Simulation summary

Q: What does rev-vdW-DF2 give for atomic Cl adsorbed on Si-terminated MnP-type RhSi(011) (axes b < a < c) precovered with 20.2 Rh per nm² (1.58 nm² cell)?
A: The minimum adsorbate–surface Cl–Rh distance is 2.42 Å.